C vacancy near the interface of a SiO2 layer on 4H-SiC(11-20), 5.3 Å inside the 4H-SiC as measured from interface 1, site with 4 bonds to Si / HISS (remark: one site in one model; shallow levels aren't counted) / thermodynamically stable charge state with EF at the 4H-SiC valence band maximum 2 e / stable charge state for EF at the 4H-SiC conduction band minimum -2 e
rhombohedral aluminum fluoride, Nb_Al defect / r2SCAN with HSE06 band edges / ZPL (h⁺ capture at q = 0) 6.04 eV / reorganization energy for hole capture by the q = 0 defect 1.46 eV / mean energy of the phonons coupled to hole capture by a centre of charge 0 81 meV / Huang–Rhys factor (lower bound) for hole capture in the 0 charge state 18.0 / classical energy barrier for hole capture by multiphonon emission at charge 0 3.59 eV / luminescence band width at room temperature for capture of a hole by the defect with charge 0 0.85 eV
free-standing ZrO2 slab (parent phase: polar orthorhombic Pca21, orientation: (100), cation layers: 6), spontaneous polarization along c, 1×2 cell, bare surfaces, 1 Zr replaced by Hf per 51 Å² cell, dopants at the slab centre / r2SCAN+rVV10 (remark: not checked against measurements; the doped film is only metastable) / layer-resolved mean bond-vector change on doping, cation layer 1 from either surface, face-averaged 0.01 Å / layer-resolved mean bond-vector change on doping, cation layer 2 from either surface, face-averaged 0.01 Å / layer-resolved mean bond-vector change on doping, cation layer 3 from either surface, face-averaged 0.01 Å
hydroxylated (101) face of α-cristobalite SiO2 with 4.9 OH nm⁻² present as single silanols, band of the Si-O stretch of OH bonded to Si (mixed with the bend of OH bonded to Si; motion of the slab's own bonds; 7 modes per cell) at the reacting site before the step O-H* + Si(nPr)(OMe)3 → O-Si(OMe)3* + C3H8, 1.6 nm² supercell / rev-vdW-DF2 (remark: not checked against measurements) / IR band intensity per simulation cell (electric field along the surface normal) 490 km/mol
silicon-I, (In_Si + Cr_i) complex, charge 0, spin 5/2, about C3v symmetry, nucleus: Cr with 9 Si at 2.50 to 2.81 Å and 1 In at 2.64 Å, part of the defect and with the most spin / DD-PBE0 on HSE06 geometries (remark: transition-metal guests' couplings missed their lab check; the orbital term is left out, and may be large) / isotropic component of the chromium-53 hyperfine tensor 14.8 MHz / b(⁵³Cr) (hyperfine convention A∥ = a_iso + 2b) -0.15 MHz
gaseous MgCl(NEtMe), name: chloro(ethylmethylamido)magnesium / ωB97M-V without VV10//ωB97X-D3(BJ) (remark: not checked against measurements) / static isotropic electronic polarizability α_iso 12.6 Å³
SiH3SiH2SiH2 adsorbed on Si-terminated tetragonal MoSi2(112) precovered with 3.6 (Cp) per nm², 1.65 nm² surface supercell / RPBE//rev-vdW-DF2 (remark: the same calculation in rev-vdW-DF2 missed its lab check on clean surfaces; the layer rearranges into a higher form than its reference, and a lower one may exist; the search may have missed a lower arrangement of the layer) / formation energy referenced to gas-phase SiH4 and H2 1.24 eV
an O vacancy with 2 N in place of 2 O beside it near the interface of orthorhombic HfO2(100) on amorphous SiO2, 0.3 Å into the orthorhombic HfO2 from interface 1 / r2SCAN meta-GGA (remark: one site in one model; one charge is only metastable; the defect moves or rebonds away from this site; includes a wider rearrangement of the stack; the same calculation in HSE06 missed its lab check) / defect charge transition energy (0/-1) above the valence band edge of orthorhombic HfO2 4.92 eV
amorphous InGaZnO_x (In/Ga/Zn molar ratio 3/1/1), O atom (bonded to 2 In and 1 Zn at 1.88 to 2.13 Å), non-defective cell, melt-quench realization 8 / HSE06 on r2SCAN geometries (remark: such values missed their lab check; a learned potential made the glass) / electric quadrupole coupling constant C_Q of the O-17 nucleus 4.72 MHz
glassy SiO_x at x = 1.5 (Si44O66 structural model), one N2 molecule, at one cell's bottleneck, in a ring of 6 Si and 6 O atoms, centred 2.18 Å from the nearest atom of the undisturbed glass, closest contact N to O 2.58 Å / transition-state theory on r2SCAN+rVV10 (remark: not checked against measurements; the glass is a bond-switching model; uncertain by an order of magnitude or more; a real film may be far more permeable) / common logarithm of that cell's permeation coefficient in mol/(m s Pa) for a dilute gas at 25 °C -32.1 / common logarithm of that cell's permeation coefficient in mol/(m s Pa) for a dilute gas at 200 °C -25.9 / common logarithm of that cell's permeation coefficient in mol/(m s Pa) for a dilute gas at 400 °C -22.7 / common logarithm of that cell's permeation coefficient in mol/(m s Pa) for a dilute gas at 900 °C -19.4
(2×2)-O/Ru(0001) (0.25 ML, hcp hollow), F atom (in F3S; bonded to S; one of 3 alike) of reacted SF4 (split into F3S (on Ru) and F (on Ru)), surface coverage 0.99 nm⁻² / r2SCAN ΔSCF on r2SCAN+rVV10 geometries (remark: not checked against measurements; other products may be lower) / ΔEB(F 1s) + Φ(adsorbate-free surface), relative to the average over 4 F bonded to S in gaseous SF4 -2.64 eV / initial-state part of the F 1s shift (relative to F bonded to S in gaseous SF4, a mean over 4 such atoms, after adding the adsorbate-free surface's work function) 0.52 eV / final-state (screening) part of the F 1s shift (relative to F bonded to S in gaseous SF4, a mean over 4 such atoms, after adding the adsorbate-free surface's work function) -3.16 eV
HfSSe (Se-Hf-S from the top) on SnS2 in the AbC CbA stacking, stacking listed bottom to top, anions in uppercase, layers strained to a common in-plane lattice constant / rev-vdW-DF2 (remark: not checked against measurements; sensitive to the choice of valence shells) / relative energy ΔE (reference: AbC AcB stacking) 62.51 meV per unit cell / interlayer separation measured between the facing planes of atoms 3.569 Å